amorphous Al2O3 surface bearing 7.2 OH groups per nm², (2,4-dimethylpentadienyl)(ethylcyclopentadienyl)ruthenium adsorbed, 1.11 nm² supercell by r2SCAN+rVV10 (remark: one patch of a glass that a learned potential made; the slab has a lower form) → shortest Ru–H distance between the molecule and the surface (Ru in the molecule, H in the surface) 2.50 Å, total Bader charge of the adsorbed molecule 0.05 e
monoclinic HfO2, interstitial Ru, charge +2, spin 1, about Ci symmetry, nucleus: Hf with 7 O at 2.03 to 2.23 Å, 3.8 Å from the atom with the most spin, mean of 2 alike by HSE06 (remark: hardly checked against measurements for such a metal; the ground state is unsure; the isotropic part lacks core polarization) → A_iso(¹⁷⁷Hf) 3.80 MHz, b(¹⁷⁷Hf) in A∥ = a + 2b 0.41 MHz
hafnon (HfSiO4), oxygen–silicon divacancy, charge -3, spin 1/2, about Cs symmetry, nucleus: Si with 4 O at 1.62 Å, 3.64 Å from the atom with the most spin by r2SCAN on HSE06 geometries → Voronoi spin population of the atom 0.005 electrons
interstitial Ti inside the layer in free-standing monolayer 2H-MoSe2 by HSE06 → favored charge state with the Fermi energy at the gap centre 0.00 e, most positive stable charge state 1 e, minimum stable charge state -1 e
MoOBr2 on Mo(321) by RPBE//rev-vdW-DF2 (remark: the same calculation in rev-vdW-DF2 missed its lab check on binding energies; a pose with a barely broken bond is lower; some starts fell apart, so it may be short-lived) → G_ads (harmonic), 10 Pa, 200 °C -3.04 eV, G_ads (harmonic), 10 Pa, 300 °C -2.73 eV, G_ads (harmonic), 10 Pa, 400 °C -2.44 eV
gaseous TeCl(NH2), name: amidochlorotellurium by PBE0-D3(BJ)//ωB97X-D3(BJ) (remark: not checked against measurements) → vertical ionisation energy (VIE) 8.51 eV, adiabatic ionization energy 8.28 eV, vertical electron affinity EA_v 0.19 eV, adiabatic electron affinity Eea 1.50 eV, anion vertical detachment energy 2.95 eV
Rh(MeCp)(chd) adsorbed on Rh(111), chd: 1,3-cyclohexadiene by r2SCAN+rVV10//rev-vdW-DF2 (remark: the same calculation in rev-vdW-DF2 missed its lab check on binding energies; the slab's lower magnetic state isn't used) → G_ads (harmonic), 10 Pa, 200 °C -0.45 eV, G_ads (harmonic), 10 Pa, 300 °C -0.18 eV, G_ads (harmonic), 10 Pa, 400 °C 0.09 eV
wurtzite GaN (P63mc), interstitial Ti, charge +3, spin 1/2, about Cs symmetry, nucleus: Ga with 4 N at 1.93 to 2.10 Å, 6.31 Å from the atom with the most spin by HSE06 (remark: rough, as it's sensitive to the k-mesh; the isotropic part lacks core polarization) → A_iso(⁶⁹Ga) 4.63 MHz, dipolar hyperfine coupling T(⁶⁹Ga) (A∥ = A_iso + 2T) 0.46 MHz
α-quartz SiO2(10-10) with 7.6 vicinal silanols per nm², surface O atom (bonded to 2 Si; 2.6 Å below the surface's top heavy atom; one of 10 alike) by PBEsol ΔSCF on r2SCAN+rVV10 geometries (remark: its lab check passed, but had no case like this) → oxygen 1s ionisation energy referred to the vacuum level and calibrated against one measured line 538.08 eV, O 1s CLS relative to the substrate component 0.00 eV
CH3NC(CH3)NC on the Al/Ni-terminated (110) surface of NiAl by r2SCAN+rVV10//rev-vdW-DF2 (remark: the same calculation in rev-vdW-DF2 missed its lab check) → ΔEf (vs. CH4(g), NH3(g), H2(g)) 5.48 eV
the gas-phase reaction PH3 → PH2 + H by a collision-limit estimate on CCSD(T)//PBE0-D3(BJ) with Lindemann falloff (remark: not checked against measurements) → upper bound on the rate constant as log10(k/s⁻¹), 300 °C, 100 Pa N2 -19.9
Sc-substituted GaN in the zinc blende structure, with a Sc cation site fraction of 8.33%, zero stress, one Ga44Sc4N48 special quasirandom structure (SQS) by r2SCAN+rVV10 → cell parameter a 4.521 Å
aqueous conversion of [Cu(C7H6N2)(H2O)2]⁺ (distorted T-shaped, singlet, ligand bound by 1 ring N, protonated at ring N) to [Cu(C7H6N2)(H2O)3]⁺ (tetrahedral, singlet, ligand bound by 1 ring N, protonated at ring N), balanced by liquid water; ligand, in any protonation state: benzimidazole by ωB97M-V/SMD//B3LYP-D4 with no outer waters (remark: not checked against measurements) → standard Gibbs energy difference (products − reactants) at 25 °C 14.6 kJ/mol
Li2 N5 Ta3 (C2/m), crystal structure from r²SCAN, cell edges b, c, a in order of increasing length by r2SCAN with spin–orbit coupling + Boltzmann transport with a constant mean free path (remark: not checked against measurements) → transverse orbital magnetoresistance ratio averaged over three axes for field times mean free path of 100 T nm 1.9 %, transverse orbital magnetoresistance ratio averaged over three axes for field times mean free path of 1000 T nm 50 %, longitudinal Lorentz-force magnetoresistance Δρ/ρ0 (three-axis mean, B × mean free path = 100 T nm) 0.56 %, longitudinal Lorentz-force magnetoresistance Δρ/ρ0 (three-axis mean, B × mean free path = 1000 T nm) 12 %
amorphous In-Zn-O with In:Zn = 2:1, O atom (bonded to 3 In and 1 Zn at 1.94 to 2.42 Å), quenched structure 1, no defects by r2SCAN with semicore states (remark: such values missed their lab check; a learned potential made the glass) → NQCC C_Q for ¹⁷O -2.92 MHz
Pd1 Si1 Ti1 (Pnma), geometry optimized at the r²SCAN level, axis convention b < a < c by r2SCAN with spin–orbit coupling → ballistic-limit conductance per cross-sectional area, current crossing the (111) plane 0.0733 ×10¹⁵ S/m²